Within HSE06 with independent particles, RbPd2Te3 (R-3m, No. 166) (wavelength: 248) is found to have an optical absorption coefficient at 248 nm (HSE06 bands) of 44.69 per μm and an electronic contribution to the relative permittivity from HSE06 bands at the independent-particle level of 12.88.
Fe2CoAs2P4 (P-1, No. 2) (wavelength: 248) was studied in HSE06 with independent particles, where its optical absorption coefficient at 248 nm (HSE06 bands) equals 160.00 per μm and its electronic contribution to the relative permittivity from HSE06 bands at the independent-particle level equals 15.24.
Zn4Al4Sb3AsTe4 (Pm, No. 6) (wavelength: 248) was studied in HSE06 with independent particles, where its optical absorption coefficient at 248 nm (HSE06 bands) equals 150.07 per μm and its electronic contribution to the relative permittivity from HSE06 bands at the independent-particle level equals 8.07.
Ga4GeSiTe2 (I-42m, No. 121) (wavelength: 248) was studied in HSE06 with independent particles, where its optical absorption coefficient at 248 nm (HSE06 bands) equals 151.06 per μm and its electronic contribution to the relative permittivity from HSE06 bands at the independent-particle level equals 11.04.